a free-standing (100) film of 6 cation layers cut from polar orthorhombic (Pca21) Hf0.5Zr0.5O2, polar axis c, Hf and Zr in alternate planes, 1×2 cell, bare, doped with 1 Be for Hf and 1 O vacancy per 51 Å² cell, dopants in the outermost cation layer at the face with the lower vacuum level before doping / r2SCAN+rVV10 (remark: not checked against measurements) / mean change on doping in the bond vectors of cation layer 1 (counted from the face with the higher vacuum level before doping): 0.00 Å / mean change on doping in the bond vectors of cation layer 2 (counted from the face with the higher vacuum level before doping): 0.01 Å / mean change on doping in the bond vectors of cation layer 3 (counted from the face with the higher vacuum level before doping): 0.01 Å / mean change on doping in the bond vectors of cation layer 4 (counted from the face with the higher vacuum level before doping): 0.03 Å / mean change on doping in the bond vectors of cation layer 5 (counted from the face with the higher vacuum level before doping): 0.16 Å / mean change on doping in the bond vectors of cation layer 6 (counted from the face with the higher vacuum level before doping): 0.60 Å
free-standing HfO2 slab (parent phase: monoclinic P21/c, orientation: (001), cation layers: 6), 2×1 cell, bare, doped with 2 In for Hf and 1 O vacancy per 53 Å² cell, dopants in the second cation layer / r2SCAN+rVV10 (remark: not checked against measurements) / mean change on doping in the bond vectors of cation layer 1 (counted from the face near the dopants): 0.18 Å / mean change on doping in the bond vectors of cation layer 2 (counted from the face near the dopants): 0.33 Å / mean change on doping in the bond vectors of cation layer 3 (counted from the face near the dopants): 0.19 Å / mean change on doping in the bond vectors of cation layer 4 (counted from the face near the dopants): 0.04 Å / mean change on doping in the bond vectors of cation layer 5 (counted from the face near the dopants): 0.02 Å / mean change on doping in the bond vectors of cation layer 6 (counted from the face near the dopants): 0.01 Å
free-standing (001) slab of antipolar orthorhombic (Pbca) Hf0.5Zr0.5O2 with 6 cation layers, indexed on a 10.0 × 5.2 × 5.1 Å cell, Hf and Zr in alternate planes, bare, doped with 1 La for Hf and 1 interstitial H per 53 Å² cell, dopants in the outermost cation layer / r2SCAN+rVV10 (remark: not checked against measurements; includes a lasting rearrangement of the host) / mean change on doping in the bond vectors of cation layer 1 (counted from the face near the dopants): 0.54 Å / mean change on doping in the bond vectors of cation layer 2 (counted from the face near the dopants): 0.22 Å / mean change on doping in the bond vectors of cation layer 3 (counted from the face near the dopants): 0.05 Å / mean change on doping in the bond vectors of cation layer 4 (counted from the face near the dopants): 0.01 Å / mean change on doping in the bond vectors of cation layer 5 (counted from the face near the dopants): 0.01 Å / mean change on doping in the bond vectors of cation layer 6 (counted from the face near the dopants): 0.00 Å
a free-standing (111) film of 6 cation layers cut from monoclinic (P21/c) ZrO2, bare, doped with 2 Al for Zr and 1 O vacancy per 49 Å² cell, dopants in the outermost cation layer / r2SCAN+rVV10 (remark: not checked against measurements) / mean change on doping in the bond vectors of cation layer 1 (counted from the face near the dopants): 0.70 Å / mean change on doping in the bond vectors of cation layer 2 (counted from the face near the dopants): 0.14 Å / mean change on doping in the bond vectors of cation layer 3 (counted from the face near the dopants): 0.03 Å / mean change on doping in the bond vectors of cation layer 4 (counted from the face near the dopants): 0.01 Å / mean change on doping in the bond vectors of cation layer 5 (counted from the face near the dopants): 0.01 Å / mean change on doping in the bond vectors of cation layer 6 (counted from the face near the dopants): 0.00 Å
Pca2_1 Hf0.5Zr0.5O2 (001) slab in vacuum (6 cation layers), polar axis c, Hf and Zr in alternate planes, 1×2 cell, with 2 × (OH⁻ added on the positive face and H⁺ added on the negative face), doped with 1 Y for Hf and 1 interstitial H per 53 Å² cell, dopants in the outermost cation layer at the polarization's positive face / r2SCAN+rVV10 (remark: not checked against measurements; includes a lasting rearrangement of the host) / mean change on doping in the bond vectors of cation layer 1 (counted from the polarization's positive face): 0.22 Å / mean change on doping in the bond vectors of cation layer 2 (counted from the polarization's positive face): 0.10 Å / mean change on doping in the bond vectors of cation layer 3 (counted from the polarization's positive face): 0.04 Å / mean change on doping in the bond vectors of cation layer 4 (counted from the polarization's positive face): 0.01 Å / mean change on doping in the bond vectors of cation layer 5 (counted from the polarization's positive face): 0.01 Å / mean change on doping in the bond vectors of cation layer 6 (counted from the polarization's positive face): 0.00 Å
a free-standing (100) film of 6 cation layers cut from polar orthorhombic (Pca21) ZrO2, polar axis c, 1×2 cell, bare, doped with 1 N for O and 1 F for O per 51 Å² cell, dopants in the middle layers / r2SCAN+rVV10 (remark: not checked against measurements; the doped film is only metastable) / mean change on doping in the bond vectors of cation layer 1 (counted from the surface, mean of both faces): 0.01 Å / mean change on doping in the bond vectors of cation layer 2 (counted from the surface, mean of both faces): 0.04 Å / mean change on doping in the bond vectors of cation layer 3 (counted from the surface, mean of both faces): 0.09 Å